DFT results

formula, symmetry, system, method, remark, calculated surface bandgap Eg [eV]
ordered Ba0.8Ca0.2S, "R-3m, rhombohedral", "(10-14) surface, half a layer of CaS termination above Ba", r²SCAN+rVV10, -, 2.04
Ba2CuF6, "I4/mmm, tetragonal", "(1 0 2) surface, half a layer of F termination above Ba", r²SCAN, -, 0.27
marcasite-type RuTe2, "Pnnm, orthorhombic", "(1 1 0) surface, Te termination above Te and 2 Ru", r²SCAN, -, 0.00
ZnGeF6, "R-3, rhombohedral", "(0001) surface, half a layer of Zn termination above 3 F", r²SCAN, -, 4.96
SrFeP2O7, "P2_1/c, monoclinic", "(0 1 1) surface, Sr termination above half a layer of O, Fe and O", r²SCAN+U, -, 3.01
BaBi2O6, "Fddd, orthorhombic", "(0 1 1) surface, O termination above O and Bi", r²SCAN, -, 1.38
Cs2HgI4, "P2_1/m, monoclinic", "(0 1 0) surface, I termination above Cs2HgI2", r²SCAN+rVV10, -, 2.23
Y3AlO6, "R-3, rhombohedral", "(21-34) surface, Y2O3 termination above YO3", r²SCAN, -, 3.06
Mg3N2, "R-3c, rhombohedral", "(0001) surface, N termination above 3 Mg", r²SCAN, -, 1.16
ordered Sr0.5Ca1.5Sn, "Pmc2_1, orthorhombic", "(0 1 0) surface, Ca termination above Sn", r²SCAN, -, 0.51
AgTa2F12, "P-1, triclinic", "(1 0 1) surface, 2 F termination above F", r²SCAN+rVV10, -, 1.27
CsUVO6, "P2_1/c, monoclinic", "(1 0 0) surface, Cs termination above O", r²SCAN, -, 2.43
CrTiTaO6, "P4_2nm, tetragonal", "(1 0 0) surface, 3 O termination above CrTiTa", r²SCAN+U, -, 1.88
Pr2SiO4(CN2), "P-1, triclinic", "(0 1 0) surface, N termination above O", r²SCAN, 4f levels left out, 4.10
calcite-type NiCO3, -, "(10-14) surface, O termination above NiCO", r²SCAN+U, -, 3.26
Rb2RuO4, "Pnma, orthorhombic", "(0 0 1) surface, Rb termination above 2 O", r²SCAN, -, 1.27
InGeSe3, P-31m, "(10-13) surface, ending in Se over Se, Ge (out of GeSe), Se (out of GeSe), In, Se and Se", r²SCAN+rVV10, -, 1.03
β-Ga2Se3, Cc, "(010) surface, ending in Se over GaSe", r²SCAN, -, 1.62
CuFeO3, R-3, "(10-11) surface, ending in O over Cu, O and Fe", r²SCAN+U, -, 0.24
TiGeO4, "I-4m2, tetragonal", "(1 0 0) surface, TiGeO4 termination above TiGeO4", r²SCAN, -, 2.65
BiScV2O8, "P-3m1, trigonal", "(11-20) surface, 2 O termination above BiScV2O4", r²SCAN, -, 2.84
thortveitite-type Zn2P2O7, -, "(1 1 -1) surface, half a layer of O termination above half a layer of O and P", r²SCAN, -, 3.48
antifluorite Rb2S, "Fm-3m, cubic", "(1 1 0) surface, half a layer of Rb2S termination above Rb2S", r²SCAN+rVV10, -, 1.83
In6MoO12, R-3, "(11-20) surface, ending in In over O, O, In and O", r²SCAN, -, 2.53
CuZn3O(PO4)2, C2/m, "(110) surface, ending in O over O", r²SCAN, -, 0.58
VSbO5, "C2/c, monoclinic", "(1 1 -1) surface, half a layer of Sb termination above O", r²SCAN, -, 1.88
Ba2MgSi2O7, C2/c, "(001) surface, ending in Ba over O", r²SCAN, -, 3.76
Sr3BiAlO6, "P2_1/c, monoclinic", "(0 1 0) surface, O termination above SrBi", r²SCAN, -, 2.18
Ca2Ge, Pnma, "(100) surface, ending in Ca over Ca", r²SCAN, -, 0.30
ZrSe2S, "P2_1/m, monoclinic", "(1 0 0) surface, Se termination above S", r²SCAN+rVV10, -, 0.61
MgAgAs-type TiPtGe, -, "(1 1 0) surface, TiPtGe termination above TiPtGe", r²SCAN, -, 0.24
SbSe2, "C2/m, monoclinic", "(0 1 0) surface, SbSe2 termination above SbSe2", r²SCAN+rVV10, -, 0.89